1. CdZn₅S₅Se (Cm): HSE calculated widest gap near the Fermi level 2.487 eV, calculated gap between filled and empty levels 2.487 eV
2. Zr2Pt2AlBi (Fdd2), Au substituting for Pt, 1 in 8: HSE (remark: doubtful: the k-mesh, or the interpolation on it, may be too coarse) calculated widest gap near the Fermi level 1.129 eV
3. Ti₉NbZn₂ intermetallic (P4/mmm): GGA-PBEsol density of states within about 0.4 eV of the Fermi level 1.307 states/eV per atom
4. manganese oxide (MnO) (R-3m), Ag_Mn defect, under -3.6% of biaxial strain in the (0001) plane, 1 in 14: LDA net spin moment of the cell 4 μB, largest spin moment on one atom 4.569 μB
5. Ca₂HfIr₃ intermetallic (P6₃/mmc), (10-10) facet, 14.7 Å film: rMS-RPBEl (remark: doubtful) density of states within about 0.2 eV of the Fermi level 0.671 states/eV per atom
6. Cd₃Hg₂SeTe₄ (Imm2): MACE-MPA-0 (machine-learned potential) formation energy -0.38 eV/atom
7. LaNiCuAl2 (P4/nmm), (100) surface, 10.6 Å film: HSE (remark: doubtful: it includes the strain energy of another functional's geometry) surface energy 1.33 J/m2
8. GeNb₂SiSb₂ (P-4m2), Geᵢ× defect, 24-atom cell: r²SCAN largest shift of a host atom 2.058 Å